Simulation summary

The (114) surface of Zn8PbGe3Si4P16 in I-4 was studied in r²SCAN, where its surface energy equals 0.9 J/m².
A (111)-oriented surface of Pd<sub>16</sub>B<sub>3</sub> in C2/c was studied in RPBE, where its surface energy equals 1.2 J/m².
The (01-12) surface of Ba12PtAu6 in R-3 was studied in r²SCAN, where its surface energy equals 0.4 J/m².
Within r²SCAN, a (2-1-11)-oriented surface of Ti<sub>2</sub>NbO<sub>6</sub> in P-31m is found to have a surface energy of 1.0 J/m².
Within PBEsol, a (201)-oriented surface of Hf<sub>2</sub>Zr<sub>2</sub>N<sub>3</sub> in C2/m is found to have a surface energy of 2.1 J/m².
Within r²SCAN, a (114)-oriented surface of ThMgPb in I4/mmm is found to have a surface energy of 1.1 J/m².
Within r²SCAN, a (201)-oriented surface of michenerite (BiPdTe) is found to have a surface energy of 0.6 J/m².
Within r²SCAN+rVV10, the (10-10) surface of La3MgBi5 in P63/mcm is found to have a surface energy of 0.6 J/m².
Within r²SCAN, a (110)-oriented surface of V<sub>5</sub>Si<sub>4</sub> in Pnma is found to have a surface energy of 2.2 J/m².
Within r²SCAN, a (010)-oriented surface of SrMg<sub>2</sub>Pd in Cmcm is found to have a surface energy of 0.6 J/m².
A (101)-oriented surface of HfTaC in Pnma was studied in r²SCAN, where its surface energy equals 2.5 J/m².
A (10-11)-oriented surface of Cd<sub>3</sub>InSbTe<sub>3</sub> in R3m was studied in r²SCAN+rVV10, where its surface energy equals 0.5 J/m².
Within r²SCAN, a (010)-oriented surface of aluminium tantalate in C2/m is found to have a surface energy of 1.1 J/m².
Within r²SCAN, the (011) surface of Sr3Cu4Ge4 in Immm is found to have a surface energy of 1.0 J/m².
The (111) surface of BaGaN in P4/nmm was studied in r²SCAN, where its surface energy equals 0.5 J/m².
A (001)-oriented surface of CaYBiSe<sub>4</sub> in P2/m was studied in r²SCAN+rVV10, where its surface energy equals 0.6 J/m².